First-principles data

orthorhombic Pa2Pb2O7 [Cmmm, orthorhombic] was studied in r²SCAN, where its energy separation between the two highest valence bands equals 0.58 eV.
monoclinic VAlSrO5 [C2/c, monoclinic] was studied in r²SCAN, where its energy separation between the two highest valence bands equals 0.00 eV.
tetragonal Pb6BAs5O20 [P-4, tetragonal] was studied in r²SCAN, where its energy separation between the two highest valence bands equals 0.00 eV.
tetragonal In2Zn5Te8 [I-4m2, tetragonal] was studied in r²SCAN+rVV10, where its energy separation between the two highest valence bands equals 0.01 eV.
C12H12Cl2N2O4S [P-1] was studied in r²SCAN+rVV10, where its energy separation between the two highest valence bands equals 0.00 eV.
triclinic Cr2PdNa2O8 [P-1, triclinic] was studied in r²SCAN, where its energy separation between the two highest valence bands equals 0.01 eV.
BaAg2SiTe2Se2 [Fmm2] was studied in r²SCAN+rVV10, where its energy separation between the two highest valence bands equals 1.15 eV.
monoclinic In5S5Cl [P2_1/m, monoclinic] was studied in r²SCAN, where its energy separation between the two highest valence bands equals 0.23 eV.